MACE-MPA-0 (machine-learned potential) gives monoclinic BaMg2Zn2 (space group C2/m) an E_form of -0.14 eV/atom.
hybrid DFT (HSE06) gives cubic RhNiCuSi (space group F-43m) an E_form of -0.49 eV/atom.
DFT-PBEsol gives tetragonal Cu2PS4 (space group I-42m) an E_form of -0.29 eV/atom.
PET-OMAD-S (machine-learned potential) predicts that AgCdICl2 (space group Cm) has an E_form of -0.73 eV/atom.
DFT (LDA) predicts that trigonal Sn2PtS4Se2 (space group P3m1) has an E_form of -0.47 eV/atom.
DFT-PBEsol predicts that triclinic H4MgCdO4 (space group P1) has an E_form of -1.44 eV/atom.
r2SCAN+rVV10+SOC predicts that Ga4NP2As (space group Pmm2) has an E_form of -0.36 eV/atom.
DFT-PBEsol predicts that orthorhombic Pb2CdSeTe2 (space group Imm2) has an E_form of -0.37 eV/atom.
hybrid DFT (HSE06) predicts that monoclinic La4NAsSb2 (space group P2/m) has an E_form of -1.34 eV/atom.
LAK gives rhombohedral CrFeF6 (space group R-3) (remark: not the ground state; doubtful: it includes the strain energy of another functional's geometry) an E_form of -3.01 eV/atom.
vdW-DF-cx predicts that AuCu4Sn (space group F-43m) has an E_form of -0.01 eV/atom.
r2SCAN-L predicts that hexagonal Sc2SeTe (space group P6_3/mmc) has an E_form of -1.43 eV/atom.
r2SCAN+SOC predicts that orthorhombic TiV2Si6 (space group C222) has an E_form of -0.48 eV/atom.
hybrid DFT (HSE06) predicts that monoclinic Mg4CdZnO6 (space group Pm) has an E_form of -2.16 eV/atom.
hybrid DFT (HSE06) predicts that orthorhombic LuCuOS (space group Cmme) has an E_form of -2.11 eV/atom.
vdW-DF3-opt2 predicts that rhombohedral Mg3CdTe3S (space group R3m) has an E_form of -0.88 eV/atom.